Simulation summary

Compound, Symmetry, Case, Functional, Result
TiSiN2O, Cc, "(010) surface, 11.6 Å film", MACE-MPA-0 (machine-learned potential), specific surface energy 1.25 J m⁻²
tetragonal ZrAl3, -, "zinc incorporated on the aluminum sublattice (Zn_Al) (site 2 of 3), 3.33% Zn", r²SCAN, lattice constant a 3.998 Å; c 17.20 Å; average bond length at the dopant site (12 nearest neighbors) 2.909 Å; change in average atomic volume -0.126 %